{"compound": "AgIn3P2Se2", "space_group": "P-4m2", "system": "P on Se's site, in the growth that favours it most", "method": "r2SCAN+rVV10 with HSE06 band edges", "defect formation energy ΔHD,q (q = +1, EF = EV) [eV]": 0.97, "defect formation energy ΔHD,q (q = 0, EF = EV) [eV]": 1.00, "defect formation energy ΔHD,q (q = -1, EF = EV) [eV]": 1.47}
{"compound": "Cu1 P2 Se1", "space_group": "Pbca", "system": "S at the Se position, growth conditions giving the lowest defect formation energy", "method": "r2SCAN+rVV10 with HSE06 band edges", "defect formation enthalpy with the Fermi energy at midgap [eV]": 0.21}
{"compound": "Ca1 Sn1 Sr1", "space_group": "Pnma", "system": "Li at the Ca position", "method": "r2SCAN with HSE06 band edges", "trap level Et − Ev (-1/0) [eV]": 0.01, "trap depth Ec − Et (-1/0) [eV]": 0.66}
{"compound": "Ge1 Se2", "space_group": "Fdd2", "system": "Ga at the Ge position, Wyckoff position 8a (0, 0, 0)", "method": "r2SCAN+rVV10 with HSE06 band edges", "remark": "further charges may be stable", "trap level Et − Ev (-1/0) [eV]": 0.77, "trap depth Ec − Et (-1/0) [eV]": 1.71}